Calculated properties

amorphous InGaZnO4 (cooled at 3 K/ps), Zn atom (bonded to 4 O; 3.31 Å from the defect) at an O vacancy (charge +2; the missing O was bonded to 2 Ga and 1 Zn; nearest metals Ga at 1.9 Å, Zn at 1.9 Å, Ga at 2.0 Å, Zn at 3.2 Å and Zn at 3.3 Å)
functional: HSE06 on r²SCAN geometries
remark: such values missed their lab check; a learned potential made the glass
nuclear quadrupole coupling constant C_Q of ⁶⁷Zn: 31.3 MHz